DFT results

[transition-state theory on r2SCAN+rVV10] otherwise H-passivated Si(001)-2×1 surface with Ge as the topmost atomic layer, reaction SiHCl* → Si* + HCl(g) (elimination from an adsorbed fragment; the group's Cl leaves with one of its own H atoms) bridging neighbouring atoms of two dimers in one row (Ge and Ge), periodic surface cell, 2.36 nm² (remark: not checked against measurements): log10 k (k in s⁻¹) at 400 °C = -6.8, log10 k (k in s⁻¹) at 600 °C = -2.0, log10 k (k in s⁻¹) at 800 °C = 1.0, log10 k (k in s⁻¹) at 1000 °C = 3.1
[transition-state theory on HSE06-D3(BJ)//r2SCAN+rVV10] Ge(110), with one H on each top Ge atom, etch step (*Ge)(*GeH)2GeF + HF(g) + NH3(g) → (*Ge)(*GeH)GeF2 + *GeH2 + NH3(g) (HF breaking the Ge-Ge chain bond, with NH3 as the proton's relay), 1.36 nm² cell (remark: r2SCAN+rVV10 missed its lab check on barriers): log10 of the rate constant in s⁻¹ for passage from the adsorbed state through the TS at 25 °C = -26.4, log10 of the rate constant in s⁻¹ for passage from the adsorbed state through the TS at 250 °C = -9.9, log10 of the rate constant in s⁻¹ for passage from the adsorbed state through the TS at 600 °C = -1.0
[transition-state theory on HSE06-D3(BJ)//r2SCAN+rVV10 with a ωB97M-V cluster correction] α-cristobalite SiO2 cut along the (101) plane and hydroxylated to 4.9 Q³ Si–OH groups per nm², etch step (*O)3SiF + HF(g) + iPrOH(g) → (*O)2SiF2 + *OH + CH3(CH(CH3)(OH))(g) (HF breaking the Si-O back bond, with iPrOH as the proton's relay), supercell cross-section 1.63 nm² (remark: r2SCAN+rVV10 missed its lab check on barriers; a higher saddle may lie on the way; a lower path may exist; the products lie above the transition state): log10 of the rate constant in s⁻¹ for passage from the adsorbed state through the TS at 25 °C = -13.5, log10 of the rate constant in s⁻¹ for passage from the adsorbed state through the TS at 250 °C = -2.6, log10 of the rate constant in s⁻¹ for passage from the adsorbed state through the TS at 600 °C = 3.1
[transition-state theory on RPBE//r2SCAN+rVV10] Si(111), with one H on each top Si atom, etch step (*Si)SiCl3 → *SiCl + SiCl2(g) (SiCl2 leaving; once the site has reacted with 2 HCl), 1.15 nm² cell (remark: r2SCAN+rVV10 missed its lab check on barriers): log10 k for crossing the barrier at 25 °C (k in s⁻¹) = -10.8, log10 k for crossing the barrier at 250 °C (k in s⁻¹) = -0.5, log10 k for crossing the barrier at 600 °C (k in s⁻¹) = 5.0
[transition-state theory on r2SCAN+rVV10] β-Si3N4(0001) with 6.0 surface NH2 and 6.0 surface NH species per square nanometre, reaction N-Ta(NMe2)4* + NH3 → N-Ta(NH2)(NMe2)3* + HNMe2 (co-reactant's ligand exchange; following N-H* + Ta(NMe2)5 → N-Ta(NMe2)4* + HNMe2; the grafted Ta is bonded to one NH of the surface), periodic surface cell, 1.50 nm² (remark: this method missed its lab check on barriers): common logarithm of the rate constant in s⁻¹ for the adsorbed reactant to cross the barrier at 300 °C = 4.3, common logarithm of the rate constant in s⁻¹ for the adsorbed reactant to cross the barrier at 400 °C = 5.3
[transition-state theory on RPBE//r2SCAN+rVV10] InN(0001)-2×2, N adatom structure, H-covered, reaction H* + H* → H2(g) (recombinative desorption) at an adatom and the nearest rest atom (N-H and In-H), periodic surface cell, 1.30 nm² (remark: r2SCAN+rVV10 missed its lab check on barriers): log10 k (k in s⁻¹) at 400 °C = -4.7, log10 k (k in s⁻¹) at 550 °C = -1.3, log10 k (k in s⁻¹) at 700 °C = 1.0
[transition-state theory on ωB97M-V//r2SCAN+rVV10] 4H-SiC(000-1) with single-bilayer steps and hydrogen passivation everywhere but the reaction site, reaction C3H8(g) → CH(CH3)2* + H* (dissociative adsorption; CH(CH3)2 goes to the Si atom and H to the C atom) at an atom of a step's edge and a top atom bonded to it (bare Si and bare C), periodic surface cell, 2.62 nm² (remark: r2SCAN+rVV10 missed its lab check on barriers): common logarithm of the rate constant in s⁻¹ for the adsorbed reactant to cross the barrier at 1100 °C = 7.1, common logarithm of the rate constant in s⁻¹ for the adsorbed reactant to cross the barrier at 1350 °C = 8.1